DFT results

PBEsol on HSE06 geometries predicts that the point defect $\mathrm{Pt_{Si}}$ in alpha-quartz silica (+1 charge state, S = 1/2, symmetry close to C2) (remark: the ground state is unsure) has a net spin on all the O atoms of 0.59 electrons, a net spin on all the Pt atoms of 0.41 electrons and a net spin on all the Si atoms of 0.01 electrons.
r²SCAN gives an In atom (bonded to 5 O at 2.12 to 2.21 Å) in a-InZnO (In:Zn = 2:1) (no defects, quench #2) (remark: such values missed their lab check, which had only other elements; a learned potential made the glass) a quadrupole coupling C_Q of ¹¹⁵In of 268 MHz and a field-gradient asymmetry η of 0.05.
ωB97M-V/C-PCM//B3LYP-D4 predicts that the aqueous cleavage of the Si-O bond of Si(OH)2-O in the ring Si(OH)2O(Si(OH)2O) (a cluster model of strained SiO2) by HF (3 additional explicit water molecules, 1 M etchant, associative mechanism) (remark: this method missed its lab check) has a Gibbs energy of the reactant complex relative to the separated reactants (25 °C) of 10.6 kJ/mol, a Gibbs energy of the first transition state relative to the separated reactants (Si-F forms and H transfer, 25 °C) of 30.8 kJ/mol, a Gibbs energy of the intermediate relative to the separated reactants (adduct, 25 °C) of -15.0 kJ/mol and a Gibbs energy of the product complex relative to the separated reactants (25 °C) of -98.0 kJ/mol.
HSE06 predicts that the point defect $\mathrm{B_{C}}$ in beta-silicon carbide (3C polytype, +1 charge state, S = 1, approximately C_3v symmetry) (remark: such values missed their lab check; the ground state is unsure; not corrected for spin contamination) has a zero-field splitting D (spin-spin part only) of 3476 MHz and a size of the zero-field splitting E (spin-spin part only) of 0.00 MHz.
one-shot HSE06 on r2SCAN+rVV10 orbitals and geometries predicts that a Pca2_1 HfO$_{2}$ (011) slab in vacuum (8 cation layers) ([001] polar axis, adsorbate-free, equilibrium in-plane lattice, areas and face polarity taken before relaxation) (remark: not checked against measurements) has an energy of the crystal that it was cut from relative to the bulk monoclinic (P21/c) phase of 71.9 meV per cation.
LDA gives a 3-layer stack of GaSe in AbbA BccB CbbC stacking (atomic planes listed from the bottom, A/B/C for anions and a/b/c for cations) (remark: not checked against measurements; the LDA lacks long-range dispersion) an interlayer binding energy (per interface) of 8.86 meV/Å².
RPBE//rev-vdW-DF2 predicts that the elementary step RhCl(CO)* → Rh(CO)* + Cl* at the Al/Rh-terminated (110) surface of RhAl has an activation barrier from the adsorbed reactant of 0.58 eV.
LAK on r2SCAN geometries gives an O atom (bonded to 1 In, 1 Ga and 1 Zn; to 1 In, 2 Ga and 1 Zn without the defect; 2.71 Å from the defect) at an O vacancy holding two H (charge +2; as one H on metal and a hydroxyl; the missing O was bonded to 1 In, 1 Ga and 1 Zn; nearest metals Zn at 1.9 Å, Ga at 2.0 Å, In at 2.5 Å, Ga at 2.7 Å and Ga at 3.1 Å) in amorphous InGaZnO$_{4}$ (remark: such values missed their lab check; a learned potential made the glass; the sign means little, as η is near 1) a quadrupole coupling C_Q of ¹⁷O of -3.31 MHz.
ωB97M-V/SMD//B3LYP-D4 predicts that the aqueous cleavage of the Sn-O bond of Sn(OH)3-OIn(OH)2(H2O) (a cluster model of an oxide of In, Ga, Zn or Sn, such as IGZO or ITO) by oxalic acid (with 3 extra explicit water molecules and 1 M etchant, route where the new group first attaches to the metal) (remark: this method missed its lab check; the vibrations don't confirm a saddle; includes the metal's uptake of water; the metal may hold too few waters; forms with a further bridge, which can be much lower, were left out) has a Gibbs energy of the first transition state relative to the separated reactants (Sn-O forms, 25 °C) of -13.1 kJ/mol.
PBEsol ΔSCF on r2SCAN+rVV10 geometries predicts that a Si atom (in C3H9Si; bonded to 3 C, and to O of the surface) of the adsorbed product of the step O-H* + SiMe3(NMe2) → O-SiMe3* + HNMe2 on hydroxylated wurtzite ZnO(0001), with 5.6 bridging OH per nm² (coverage 0.92 per nm²) (remark: its lab check passed, but had no case like this; the slab has an unscreened polarization field; the slab's own field lowers the top's lines by roughly 0.2 eV against the substrate's; the product may have lower forms) has a core-level Si 2p3/2 binding energy (from the vacuum level of the adsorbate-free surface, calibrated to one measured line) of 104.10 eV.
r²SCAN gives a freestanding 0.57-nm-thick (110)-oriented thin film of copper dialuminide (I4/mcm, tetragonal) (5 atomic planes, both surfaces truncated at the Al plane 1.35 Å above the next Al plane, ordered array of 4.9 H adatoms per nm² on the upper surface) (remark: not checked against measurements) an adsorption energy per H atom (against ½ H2, negative if bound, without zero-point energy) of -0.35 eV.
one-shot HSE06 on r2SCAN+rVV10 orbitals and geometries gives a freestanding (010)-oriented monoclinic ZrO$_{2}$ (P21/c) thin film with a thickness of 6 cation layers (adsorbate-free) (remark: not checked against measurements) a surface energy (mean of both faces) of 1.3 J/m2 and an energy relative to the bulk monoclinic (P21/c) phase of 361.1 meV per cation.
r2SCAN+rVV10 gives an anatase TiO$_{2}$/SnO$_{2}$ (001) superlattice (2 and 2 cation planes in turn, stress-free, space group Pmma, the ideal anatase cell's axes a ≤ b) (remark: this method missed its lab check) a soft-mode frequency along a of 115 cm-1, a soft-mode frequency along b of 42 cm-1, a soft-mode frequency along c of 404 cm-1, a soft-mode share of the ionic permittivity along a of 0.70, a soft-mode share of the ionic permittivity along b of 0.46 and a soft-mode share of the ionic permittivity along c of 0.92.
LAK on r2SCAN geometries gives an O atom (bonded to 3 In and 1 Zn; 3.50 Å from the defect) at an O vacancy holding one H (charge +1; as H on metal; the missing O was bonded to 4 In; nearest metals In at 2.0 Å, In at 2.1 Å, In at 2.2 Å, In at 2.8 Å and In at 3.7 Å) in amorphous 4:1:1 indium-gallium-zinc oxide (remark: such values missed their lab check; a learned potential made the glass) a quadrupole coupling C_Q of ¹⁷O of 1.32 MHz.
RPBE//rev-vdW-DF2 gives the reaction AlH(Cp)* → Al(Cp)* + H* on Al/Co-terminated CoAl(110) (remark: this method puts whole depositions too far uphill) a reaction energy (each species adsorbed separately) of -1.17 eV.
HSE06-D3(BJ)//r2SCAN+rVV10 predicts that the reaction O-H* + MoCl5 → O-MoCl4* + HCl at a full inhibitor layer of methanesulfonic acid (bound by MeSO3H + OH* → CH3SO3* + H2O; 3.6 per nm²) on amorphous Al$_{2}$O$_{3}$ with 7.2 OH per 100 Å² of surface (1.11 nm² supercell) (remark: not checked against measurements; a surface atom is drawn up, over an unknown barrier; an unconfirmed saddle; one patch of a glass that a learned potential made; other bonds change too; the slab has a lower form) has a transition-state energy (relative to the separated reactants) of 0.82 eV, an activation barrier (from the adsorbed state) of 2.05 eV and a shift of the transition-state energy by the inhibitor (inhibited less uninhibited surface, each at its best site) of 2.27 eV.
CCSD(T)-corrected RPA+rSE//r2SCAN+rVV10 predicts that H$_{2}$O on an a-Si$_{3}$N$_{4}$ slab with 4.3 F and 4.3 NH groups per nm² (associative (non-dissociative) adsorption at 0.86 nm⁻²) (remark: not checked against measurements; one small patch, and a learned potential made the glass; the surface is metastable, as it has a lower form; at best metastable, as a reacted form is lower in r2SCAN+rVV10) has an adsorption energy (negative if bound) of -0.54 eV.
r²SCAN predicts that the point defect $\mathrm{H_{i}}$ in cubic gallium phosphide (charge +1, atom: Ga with 1 H at 1.89 Å and 3 P at 2.30 Å, 1.9 Å from the defect) has a Bader charge of Ga (ground state) of 0.78 e and a change in the Bader charge of Ga (from the perfect crystal) of -0.02 e.
ωB97X-D3(BJ) predicts that gaseous InMe(NMe2)⁺ (singlet, cation of: (dimethylamido)(methyl)indium) has a zero-point energy of 3.227 eV.
r2SCAN+rVV10 gives the reaction Si-N + NH3 → Si-NH2 + H-N of one molecule with one Si-N bond in amorphous hydrogenated silicon carbonitride (a-SiCN:H) containing 21 at.% hydrogen (Si$_{46}$N$_{32}$C$_{26}$H$_{28}$ model) (one typical site, d(Si–N) = 1.73 Å, ∠Si–N–Si = 123° and 126° to this bond, attacked Si coordination 1 H + 2 N + 1 C, leaving N coordination 3 Si) (remark: the glass is a bond-switching model; this glass's gap and easiest reactions may be those of defects; the attacked bond doesn't fully break) a zero-point correction to the transition-state energy (relative to the free gas and the empty glass) of 0.03 eV.
HSE06 on r2SCAN geometries gives an O atom (bonded to 2 In, 1 Ga and 1 Zn at 1.85 to 2.28 Å) in amorphous 2:2:1 indium-gallium-zinc oxide (no defects, quench #3) (remark: such values missed their lab check; a learned potential made the glass) a quadrupole coupling C_Q of ¹⁷O of 3.01 MHz.
PBEsol + Boltzmann transport with a constant mean free path predicts that Ru2NbAl (Fm-3m) (r2SCAN structure) (remark: the same calculation in r2SCAN missed its lab check; it has a gap, or nearly one, in some functional, so may be no metal) has an ordinary weak-field Hall coefficient at 295 K (negative if electron-like) of -15.9 ×10⁻¹⁰ m³/C.
r2SCAN+rVV10 predicts that wurtzite-type AlN with zinc substituted on 12.5% and hafnium on 12.5% of the cation sites (zero pressure, one Al$_{36}$Zn$_{6}$Hf$_{6}$N$_{48}$ SQS) has a static permittivity perpendicular to c (at fixed strain) of 9.02 and a static permittivity along c (at fixed strain) of 12.98.
HSE06 (relaxed in HSE06) gives holes self-trapped as a peroxide in the +2 charge state in amorphous gallium zinc oxide (Ga:Zn atomic ratio 1:5) (on atoms within a few Å of an O site at the VBM, initial O–Zn bond lengths 1.91, 1.92, 2.06 and 2.08 Å) (remark: a learned potential made the glass; not checked against measurements, and a related check on crystals missed; one site in one model; a lower form of another sort isn't counted) an effective correlation energy U of -0.45 eV.
rev-vdW-DF2 gives the band of the antisymmetric Si-H stretch of SiH2 bonded to C and Ge (one mode per cell) at the reacting site after the step SiH3CH3(g) → SiH2CH3* + H* (at neighbouring atoms of two dimers in one row (bare Si and bare Ge)) on clean Si(001)-2×1 (2.4 nm² cell) (remark: the product may have lower forms) a harmonic wavenumber of 2144 cm-1.
r²SCAN gives V_O in a-In-Ga-Zn-O (In:Ga:Zn = 2:1:1) (mean across samples, E$_{F}$ at CBM, reservoir ½O$_{2}$) (remark: a learned potential made the glass; not checked against measurements) a formation energy at the most stable site (charge +2) of 1.64 eV and a formation energy at the most stable site (charge 0) of 2.57 eV.
r2SCAN+rVV10 gives orthorhombic Pca2_1 Hf$_{0.5}$Zr$_{0.5}$O$_{2}$ with La and Ga on 3.12% and 3.12% of the cation sites and compensating V_O on 1.56% of the O sites (stress-free, one SQS (Hf$_{15}$Zr$_{15}$LaGaO$_{63}$), homogeneous switching, polar layers become spacers and spacers become polar) (remark: this method missed its lab check; another path to the same state is lower; real films switch at far lower fields) an intrinsic coercive field from the path's steepest slope (forward) of 12.2 MV/cm and an intrinsic coercive field from the path's steepest slope (backward) of 13.2 MV/cm.
PBE0-D3(BJ) gives the gas-phase reaction Sc(NMe2)3 → ScH(NMe2)2 + MeN=CH2 (remark: not checked against measurements) a reaction enthalpy at 298 K of 202.9 kJ/mol and a reaction entropy at 298 K and 1 bar of 174 J/(mol K).
ωB97X-D3(BJ) predicts that gaseous WF4Cl2⁺ (doublet, cation of: dichlorotetrafluorotungsten) has a Hirshfeld spin population on each Cl atom of 0.51.
ωB97M-V/SMD//B3LYP-D4 predicts that the attack of HF(aq) that breaks the Si–N bond of SiF$_{3}$-NH$_{2}$ (a cluster representing silicon nitride) (3 additional explicit water molecules, 1 M etchant, associative mechanism) (remark: this method missed its lab check; in ωB97M-V/SMD it lies below a neighboring minimum, so is no barrier from that side) has a Gibbs energy of the second transition state relative to the separated reactants (H transfer, 25 °C) of -13.0 kJ/mol.
LAK predicts that W$_{2}$CoB$_{2}$ (Immm, orthorhombic) (r2SCAN-optimized geometry with lattice parameters a < b < c) has a product ρλ of resistivity and mean free path (constant mean free path, along a) of 10.4 ×10⁻¹⁶ Ω m², a product ρλ of resistivity and mean free path (constant mean free path, along b) of 7.97 ×10⁻¹⁶ Ω m², a product ρλ of resistivity and mean free path (constant mean free path, along c) of 15.0 ×10⁻¹⁶ Ω m² and a product ρλ of resistivity and mean free path (constant mean free path, from the conductivity's mean over directions) of 10.4 ×10⁻¹⁶ Ω m².
rev-vdW-DF2 gives the reaction Ir(acac)3(g) + 9/2 Al(CH3)2Cl(g) → IrAl3(s) + 3/2 AlCl3(g) + 3 CH2CCHCCH(g) + 6 CO(g) + 27/2 H2(g) + 3 CH3(g) (acac: acetylacetonate) (remark: this method missed its lab check, putting depositions too far uphill) an electronic reaction energy of 26.94 eV, a reaction free energy with each gas at 1 bar (200 °C) of 9.63 eV, a reaction free energy with each gas at 1 bar (300 °C) of 6.75 eV and a reaction free energy with each gas at 1 bar (400 °C) of 3.85 eV.